r²SCAN predicts that an O atom (bonded to 2 In and 1 Ga; 3.53 Å from the defect) at interstitial H (charge +1; as a hydroxyl; nearest metals In at 2.6 Å, Zn at 2.7 Å, In at 2.8 Å, Ga at 3.0 Å and In at 3.1 Å) in low-density amorphous InGaZnO4 (5.53 g/cm³) (remark: not checked against measurements; a learned potential made the glass; without the cell's charged background, about 0.2 eV higher per unit of positive charge; with the core hole its sign may differ) has an initial-state contribution to the O 1s binding energy shift from the average over O atoms in the defect-free film of -0.43 eV and an initial-state O 1s core-level shift (CLS) from the same atom's binding energy in the pristine structure of 0.00 eV.